zinc-blende GaAs (F-43m), Mg on Ga's site next to O on As's site, in its lowest form at each charge by HSE (remark: a charge isn't stable at this strain) => change in defect formation energy at +1.5% volumetric strain under hydrostatic deformation, charge state -2, Fermi level at the VBM 89 meV, change in defect formation energy at +2% biaxial strain in the (001) plane, most favorable orientation, charge state -2, Fermi level at the VBM -247 meV, change in defect formation energy at +1% strain under uniaxial stress along [110] for charge state -2, most favorable orientation, Fermi level at the VBM -106 meV
sinoite (disilicon dinitride oxide), N–vacancy complex (N_O–V_O), in its lowest form at each charge by HSE (remark: the supercell may bias an open shell's anisotropy; a charge isn't stable at this strain; not checked against measurements) => ΔE_f (q = 0) at a hydrostatic volume change ΔV/V_0 = +1.5% 78 meV, ΔE_form (+2% biaxial strain, (001) plane, q = 0) 261 meV, ΔE_f (q = 0) at +1% strain under uniaxial stress along [100] 123 meV